formula; case; method; remark; result
aqueous cleavage of the Ge-Ge bond of GeH2(GeH3)-GeH3 (a cluster model of germanium) by F⁻ with NH4⁺; 3 further explicit waters, etchant at 1 mol/L, its parts already together, an alternative to the lowest path found, direct path with no adduct; r2SCAN-D4/SMD//B3LYP-D4; "this method missed its lab check; rough, as a constrained structure stands in for a saddle; ωB97M-V's barriers for Ge and SiGe are far above those from measured etch rates"; Gibbs free energy of activation ΔG‡ at 25 °C for the greatest climb from the reactants or any previously reached minimum 159.4 kJ mol⁻¹
wet-etch step in which aqueous HF cleaves the Ge-H bond of SiGe (modeled as the cluster GeH2(SiH3)-H); 3 further explicit waters, etchant at 1 mol/L, direct path with no adduct; ωB97M-V/SMD//B3LYP-D4; "this method missed its lab check; ωB97M-V's barriers for Ge and SiGe are far above those from measured etch rates"; "Gibbs free energy of activation ΔG‡ at 25 °C for the greatest climb from the reactants or any previously reached minimum 146.3 kJ mol⁻¹; log10(k_Eyring/s⁻¹) per bond at 25 °C with 1 mol/L etchant -12.8; log10 of the dilute-limit bimolecular TST rate constant per bond in M⁻¹ s⁻¹ at 25 °C -12.8"
neutral aqueous hydrolysis of Ge(OH)3-H at the Ge–H bond; 3 further explicit waters, in pure water, associative path; DLPNO-CCSD(T)/CBS//B3LYP-D4 plus ωB97M-V/SMD solvation; "this method missed its lab check; ωB97M-V's barriers for Ge and SiGe are far above those from measured etch rates"; "Gibbs free energy of activation ΔG‡ at 25 °C for the greatest climb from the reactants or any previously reached minimum 160.9 kJ mol⁻¹; log10 of the Eyring rate constant per bond (s⁻¹) in pure water at 25 °C -15.4"
aqueous Si–Ge oxidation reaction between H2O2 and the SiH2F–GeH3 molecular cluster model of SiGe; 3 further explicit waters, etchant at 1 mol/L, multistep oxidation; DLPNO-CCSD(T)/CBS//B3LYP-D4 plus ωB97M-V/SMD solvation; "this method missed its lab check; ωB97M-V's barriers for Ge and SiGe are far above those from measured etch rates"; "Gibbs free energy of activation ΔG‡ at 25 °C for the greatest climb from the reactants or any previously reached minimum 84.6 kJ mol⁻¹; log10(k_Eyring/s⁻¹) per bond at 25 °C with 1 mol/L etchant -2.0"